Computed values

* rhombohedral Cr2V3 [R-3m]: SevenNet-l3i5 (machine-learned potential) isotropic shear modulus μ (Hill approximation) 44.54 GPa, E_VRH 125.0 GPa, single-crystal elastic constant C11 284.4 GPa, single-crystal elastic constant C12 190.7 GPa, single-crystal elastic constant C13 185.0 GPa, single-crystal elastic constant C33 260.2 GPa
* Ba2HgP2 [Cmc21]: PET-OMAD-S (machine-learned potential) isotropic shear modulus μ (Hill approximation) 20.36 GPa, E_VRH 51.68 GPa, νH 0.269, polycrystalline longitudinal elastic wave velocity vl 3.272 km s⁻¹, polycrystalline transverse sound velocity 1.839 km s⁻¹, θD from the mean sound velocity 196.9 K
* cubic TaGaBa2O6 [Fm-3m]: PBEsol isotropic shear modulus μ (Hill approximation) 90.53 GPa, E_VRH 230.5 GPa, single-crystal elastic constant C11 256.9 GPa, single-crystal elastic constant C12 125.5 GPa, single-crystal elastic constant C44 112.2 GPa
* rhombohedral UO2H2 [R-3m]: rVV10 isotropic shear modulus μ (Hill approximation) 18.35 GPa, E_VRH 45.85 GPa, single-crystal elastic constant C11 107.4 GPa, single-crystal elastic constant C12 41.29 GPa, single-crystal elastic constant C13 7.50 GPa
* monoclinic selenium (Se) [P21]: LDA (remark: doubtful) isotropic shear modulus μ (Hill approximation) 16.84 GPa, E_VRH 39.75 GPa, νH 0.180, hole effective mass (harmonic mean over directions) 0.390 m_e; vs measured: Se (amorphous): shear modulus = 3.74 GPa (glass, listed for glass transition range), Young's modulus = 10.3 GPa (293 K), Poisson's ratio = 0.323; Se (trigonal, P3121): hole mass = 1.4 m_e (density-of-states)
* orthorhombic CuAg2AsSe4 [Aem2]: PET-MAD-S 1.6 (machine-learned potential) isotropic shear modulus μ (Hill approximation) 10.41 GPa, E_VRH 29.06 GPa, ω_max(Γ) of the simulation cell 237.2 cm^-1, relative energy E_rel (reference: I-4 ordering) 51.00 meV/atom, νH 0.396, polycrystalline longitudinal elastic wave velocity vl 3.248 km s⁻¹
* trigonal GaIn6Sr2 [P-3m1]: MACE-MPA-0 (machine-learned potential) isotropic shear modulus μ (Hill approximation) 11.47 GPa, E_VRH 30.79 GPa, single-crystal elastic constant C11 46.65 GPa, single-crystal elastic constant C12 24.13 GPa, single-crystal elastic constant C13 25.60 GPa, single-crystal elastic constant C33 49.10 GPa
* rhombohedral InKCl3 [R-3]: LDA isotropic shear modulus μ (Hill approximation) 4.13 GPa, E_VRH 11.69 GPa, single-crystal elastic constant C11 46.29 GPa, single-crystal elastic constant C12 29.04 GPa, single-crystal elastic constant C13 17.65 GPa
* tetragonal MnNaAs [P4/nmm], under 4.5 GPa: PET-OMat-S (machine-learned potential) isotropic shear modulus μ (Hill approximation) 31.56 GPa, E_VRH 81.08 GPa, single-crystal elastic constant C11 97.59 GPa, single-crystal elastic constant C12 46.68 GPa, single-crystal elastic constant C13 45.42 GPa, single-crystal elastic constant C33 94.54 GPa
* hexagonal ordered Si0.5Sn0.5 [P63mc]: GFN1-xTB (tight binding) isotropic shear modulus μ (Hill approximation) 20.23 GPa, E_VRH 54.87 GPa, single-crystal elastic constant C11 88.49 GPa, single-crystal elastic constant C12 55.01 GPa, single-crystal elastic constant C13 43.11 GPa, single-crystal elastic constant C33 114.8 GPa
* BaLaFeSnO6 [Pc], on the lattice of SrLaFeSnO6: r2SCAN isotropic shear modulus μ (Hill approximation) 80.67 GPa, E_VRH 211.8 GPa, max. atomic spin moment ms 4.032 μ_B, νH 0.313, polycrystalline longitudinal elastic wave velocity vl 6.457 km s⁻¹, polycrystalline transverse sound velocity 3.371 km s⁻¹
* cubic niobium (Nb) [Fd-3m]: ADP (force field) isotropic shear modulus μ (Hill approximation) 49.03 GPa, E_VRH 133.7 GPa, total energy with respect to the body-centered cubic phase 240.4 meV/atom, νH 0.364, polycrystalline longitudinal elastic wave velocity vl 5.263 km s⁻¹, polycrystalline transverse sound velocity 2.436 km s⁻¹; vs measured: Nb (Im-3m): Poisson's ratio = 0.38, longitudinal speed of sound = 5068 m/s (293 K); Nb (bcc, Im-3m): shear modulus = 37.5 GPa, Young's modulus = 103 GPa (298 K), transverse speed of sound = 2.039 km/s (polycrystal, textured, <110> along BD)